Computed values

USb (Fm-3m), (001) surface, 12.2 Å film by DFT-LDA => density of states N(E) averaged over approximately E_F ± 0.2 eV 3.588 states/eV per atom, spin polarization near E_F 84.63 %, maximum local spin moment 2.233 Bohr magnetons
orthorhombic V2Rh3(110) slab (Immm, no. 71), 8.6 Å film by r2SCAN meta-GGA => density of states N(E) averaged over approximately E_F ± 0.2 eV 1.107 states/eV per atom
Ba4SrZn5 (P4/mmm), (110) surface, 8.4 Å film by HSE06 hybrid DFT => density of states N(E) averaged over approximately E_F ± 0.2 eV 0.752 states/eV per atom
tetragonal Nb5Pt4Cu (P4/mmm, no. 123) by HSE06 hybrid DFT (remark: doubtful) => density of states N(E) averaged over approximately E_F ± 0.2 eV 0.540 states/eV per atom
Co3Pt (I4/mmm), (100) surface, 7.2 Å film by DFT (PBEsol) => density of states N(E) averaged over approximately E_F ± 0.2 eV 1.214 states/eV per atom, spin polarization near E_F -73.81 %, maximum local spin moment 1.972 Bohr magnetons
Zr5FePt2 (Pbam), (100) surface, 10.7 Å film by HISS => density of states N(E) averaged over approximately E_F ± 0.2 eV 0.500 states/eV per atom
rhombohedral VB3(11-20) slab (R-3m, no. 166), 5.8 Å film by DFT-LDA => density of states N(E) averaged over approximately E_F ± 0.2 eV 0.338 states/eV per atom
HfTi3Bi2P2 (P3m1) by DFT (PBEsol) => density of states N(E) averaged over approximately E_F ± 0.2 eV 0.381 states/eV per atom, isotropic shear modulus μ (Hill approximation) 66.78 GPa, Young's modulus (Voigt–Reuss–Hill average) 168.1 GPa, elastic stiffness coefficient c11 178.1 GPa, elastic stiffness coefficient c12 77.26 GPa, elastic stiffness coefficient c13 87.63 GPa
tetragonal TaCo4Ga3(100) slab (I4/mmm, no. 139), 6.1 Å film by r2SCAN+rVV10 => density of states N(E) averaged over approximately E_F ± 0.2 eV 0.532 states/eV per atom, spin polarization near E_F -23.16 %, maximum local spin moment 1.160 Bohr magnetons
monoclinic Ti3Se4 (C2/m, no. 12) by HSE06 hybrid DFT => density of states N(E) averaged over approximately E_F ± 0.2 eV 0.464 states/eV per atom
CoPtSe4 (P2/m), sheet, 1 layer by HSE06 hybrid DFT => density of states N(E) averaged over approximately E_F ± 0.2 eV 0.305 states/eV per atom
NiZrGeAs (P4/nmm) by DFT (PBEsol) => density of states N(E) averaged over approximately E_F ± 0.2 eV 0.805 states/eV per atom, isotropic shear modulus μ (Hill approximation) 83.91 GPa, Young's modulus (Voigt–Reuss–Hill average) 210.5 GPa, elastic stiffness coefficient c11 245.0 GPa, elastic stiffness coefficient c12 87.41 GPa, elastic stiffness coefficient c13 102.7 GPa
Zr3NbC2N2 (R-3m), (11-20) surface, 4.8 Å film by DFT (PBEsol) => density of states N(E) averaged over approximately E_F ± 0.2 eV 0.514 states/eV per atom
tetragonal TaNi4P2(001) slab (P42/mnm, no. 136), 8.7 Å film by GAM => density of states N(E) averaged over approximately E_F ± 0.2 eV 0.717 states/eV per atom
tetragonal Zr4CoNi(100) slab (I422, no. 97), 12.7 Å film by v2-sregTM => density of states N(E) averaged over approximately E_F ± 0.2 eV 1.261 states/eV per atom
orthorhombic V4WRu(100) slab (Cmmm, no. 65), 4.2 Å film by r2SCAN+SOC => density of states N(E) averaged over approximately E_F ± 0.2 eV 1.358 states/eV per atom
Au3Ag8, (100) surface slab, about 9 Å thick ({510} on the underlying cubic axes), with Cu for the outermost Ag by HSE06 hybrid DFT => density of states N(E) averaged over approximately E_F ± 0.2 eV 0.215 states/eV per atom
hexagonal La2Zn3Al6(10-10) slab (P-62m, no. 189), 20.1 Å film by r2SCAN meta-GGA => density of states N(E) averaged over approximately E_F ± 0.2 eV 0.417 states/eV per atom
MgAg2Cu, (100) surface slab, about 10 Å thick ({110} on the underlying tetragonal axes), with Cd for the outermost Ag by HSE06 hybrid DFT => density of states N(E) averaged over approximately E_F ± 0.2 eV 0.243 states/eV per atom
tetragonal GdCoSi3(100) slab (I4mm, no. 107), 4.0 Å film by r2SCAN meta-GGA => density of states N(E) averaged over approximately E_F ± 0.2 eV 0.376 states/eV per atom, spin polarization near E_F -23.70 %, maximum local spin moment 7.124 Bohr magnetons
orthorhombic TiCo6Al5(010) slab (Cmmm, no. 65), 12.0 Å film by HSE12 => density of states N(E) averaged over approximately E_F ± 0.2 eV 0.181 states/eV per atom
Sc4FeCo3, (100) film, about 9 Å thick ({110} on the underlying cubic axes) by DFT (PBEsol) => density of states N(E) averaged over approximately E_F ± 0.2 eV 1.161 states/eV per atom, spin polarization near E_F -37.70 %, maximum local spin moment 2.020 Bohr magnetons
tetragonal SrAu2Al2(100) slab (I4/mmm, no. 139), 6.5 Å film by r2SCAN+SOC => density of states N(E) averaged over approximately E_F ± 0.2 eV 0.497 states/eV per atom
monoclinic PtSnV2Se8 (C2/m, no. 12), two-dimensional (2D) nanosheet, 1 layer by r2SCAN+D3(BJ) => density of states N(E) averaged over approximately E_F ± 0.2 eV 0.275 states/eV per atom, spin polarization near E_F 72.29 %, maximum local spin moment 1.327 Bohr magnetons
BaAgBi (P-6m2), (11-20) surface, 7.3 Å film by vdW-DF2 => density of states N(E) averaged over approximately E_F ± 0.2 eV 0.265 states/eV per atom
hexagonal Ti4BiN2S (P-6m2, no. 187) by BEEF-vdW => density of states N(E) averaged over approximately E_F ± 0.2 eV 0.533 states/eV per atom
tetragonal CaY2Ru(110) slab (P4/mmm, no. 123), 4.8 Å film by HSE06 hybrid DFT => density of states N(E) averaged over approximately E_F ± 0.2 eV 0.872 states/eV per atom
tetragonal Sc5Ru4Rh(110) slab (P4/mmm, no. 123), 4.5 Å film by HISS => density of states N(E) averaged over approximately E_F ± 0.2 eV 0.487 states/eV per atom
rhombohedral MgZr2N(11-20) slab (R3m, no. 160), 4.9 Å film by r2SCAN+rVV10 => density of states N(E) averaged over approximately E_F ± 0.2 eV 0.965 states/eV per atom
La2Pd3Zn6 (P-62m), (10-10) surface, 6.6 Å film by DFT (PBEsol) => density of states N(E) averaged over approximately E_F ± 0.2 eV 0.585 states/eV per atom
tetragonal NbNiAl2 (P4/mmm, no. 123) by r2SCAN+rVV10 => density of states N(E) averaged over approximately E_F ± 0.2 eV 0.425 states/eV per atom, average v_F 4.545 10⁵ m/s
hexagonal Mg2Co3Ga(10-10) slab (P63/mmc, no. 194), 12.6 Å film by DFT (PBEsol) => density of states N(E) averaged over approximately E_F ± 0.2 eV 0.975 states/eV per atom, spin polarization near E_F -53.05 %, maximum local spin moment 1.364 Bohr magnetons